First-principles data

| Crystal | Symmetry | System | Method | Result |
|---|---|---|---|---|
| lutetium sulfide Lu2S3 | No. 166 | - | vdW-DF2 | cell volume per atom 26.7 A^3/atom |
| indium gallium aluminum nitride In5GaAlN7 | No. 160 | uniaxially strained by -1.5% along [0001], zero transverse strain | PBEsol | theoretical VBM–CBM gap 0.75 eV |
| AlAsIn2P2 | No. 156 | - | HSE06 | lowest photon energy hν with α ≥ 10 μm⁻¹ 2.756 eV; reflectance (589 nm) 28.97 %; index of refraction at 589 nm 3.326; k (589 nm) 0.131; index of refraction at 193 nm 1.693; k (193 nm) 2.737 |
| barium ruthenium cobalt oxide Ba2RuCoO6 | No. 225 | - | PBEsol+SOC | net spin moment 0.53 μ_B/atom |